LaIr2O6 in P-31m by HSE -> magnetic moment 0.33 μB per atom
LaYCo2 in Amm2, (010) surface, 10.0 Å film by WC -> work function 2.54 eV
Sc2HfRu3 in P4/mmm, H_i^{0}, vs. pure elements, 24 atoms/cell by r²SCAN -> E_f -0.82 eV
Pb3CdSSe3, Se_S^{0} in a sheet, 32 atoms per supercell by HISS (remark: doubtful) -> E_vac − E_CBM 3.21 eV
Y4SnC2Bi in P-6m2, (11-20) slab, 7.2 Å thin film by MACE-MPA-0 (machine-learned potential) -> surface formation energy 0.92 J m⁻²
NbTi2Sn2S10 in C2/m, 2D sheet, 1-layer slab by r²SCAN+D3(BJ) -> calculated band gap 0.00 eV
Mg3IrO6 in R-3 by r²SCAN (remark: not the ground state) -> unit-cell edge length a 8.583 Å, length of lattice vector c 10.19 Å
Li3ClI2 in Imm2 by HSE -> unit-cell edge length a 4.325 Å, unit cell dimension b 13.03 Å, length of lattice vector c 6.023 Å
Y2Sc2Ag7Hg in P1 by r²SCAN -> DOS within ~0.4 eV of EF 0.333 states/eV per atom
Hf3Zr3GaBi2 in P-62m, (10-10) slab, 19.7 Å thin film by GGA-PBEsol -> surface formation energy 1.56 J m⁻²
SrPb2O2Cl2 in C2/m, neutral Li interstitial, 28-atom cell, from the pure elements by rev-vdW-DF2 (remark: doubtful: it includes the strain energy of another functional's geometry) -> E_f -0.33 eV
A15 Cr3Pt in Pm-3n by GGA-PBEsol -> DOS within ~0.4 eV of EF 1.368 states/eV per atom